Computed values

Al3AsSb2 (space group P3m1), at 2 GPa
functional: PBEsol
volume: 26.3 Å³ per atom

AsCa2Ir3 (space group R-3m)
functional: TM
volume: 17.5 Å³ per atom

Al2GaN3 (space group P-3m1)
functional: PBEsol
volume: 8.7 Å³ per atom

BeZnCd2S2Se2 (space group Pm)
functional: PET-OMAD-S (machine-learned potential)
volume: 21.9 Å³ per atom